Relaxed structures from a DFT study of the gas-phase protolysis WO(OH)3F + H2O → WO(OH)4 + HF

They can include metastable forms and fragments. Learned potentials proposed many of the starting structures.

The reactants' complex (1 F, 5 H, 5 O and 1 W atoms, singlet), relaxed in ωB97X-D3(BJ):
12
pbc="F F F"
W 0.028 -0.41 -0.636
F 0.525 -1.648 0.743
O -1.732 -0.907 -0.033
H -1.793 -1.713 0.493
O -0.752 1.113 -1.406
H -1.188 1.771 -0.852
O 1.754 0.394 -0.334
H 2.495 0.103 -0.877
O 0.334 -1.328 -2.009
O -0.101 1.007 1.34
H 0.849 1.142 1.487
H -0.42 0.476 2.083
